r2SCAN+U run on Cs₃NiO₂(O₂)₂ in C2 finished: formation enthalpy = -1.08 eV/atom
HSE06+D3 run on GdBrCl in R3m finished: formation enthalpy = -2.12 eV/atom
r²SCAN run on ordered Ba₀.₅Sr₀.₅NpO₃ in Cmmm finished: formation enthalpy = -3.38 eV/atom
r2SCAN+rVV10 run on Al₃RhO₆ in P1̄, spin-unpolarized finished: formation enthalpy = -2.71 eV/atom
r2SCAN+U+rVV10 run on CrI₂ in Pnnm finished: formation enthalpy = -0.55 eV/atom; vs experimental value: CrI2 (phase not stated): formation enthalpy = -156 kJ/mol (298 K)
r²SCAN run on K₃NbO₄ in I4̄2m finished: formation enthalpy = -2.35 eV/atom
r2SCAN+U run on U₅O₁₃ in Pbam finished: formation enthalpy = -3.42 eV/atom
r²SCAN run on antiperovskite La₃InC finished: formation enthalpy = -0.46 eV/atom
GGA-PBE run on Er₃O₄Br in Cmcm finished: formation enthalpy = -3.30 eV/atom
r2SCAN+rVV10 run on FePbAs in P4/nmm finished: formation enthalpy = 0.05 eV/atom
GGA-PBEsol run on ScHfTi₂N₅ in Cm finished: formation enthalpy = -1.71 eV/atom
r²SCAN run on TaNi₆Al in P6₃/mmc finished: formation enthalpy = -0.40 eV/atom